BaSrGa2As2 in Pm | MACE-MPA-0 (machine-learned potential) | Hill-averaged shear modulus GH 21.38 GPa | polycrystalline Young's modulus (Hill) 55.11 GPa
CuIn₂PS₂ in I-4m2 | DFT (PBEsol) (remark: doubtful) | Hill-averaged shear modulus GH 27.13 GPa | polycrystalline Young's modulus (Hill) 72.25 GPa | c11 121.0 GPa | c12 36.92 GPa | c13 59.63 GPa | c33 90.22 GPa
K₂NaNb₃S₉ in P3m1 | DFT (PBEsol) | formation energy -1.04 eV atom⁻¹
Bi2TiAlO6 in Amm2 | DFT (PBEsol) | total magnetic moment per atom 0.05 μ_B/atom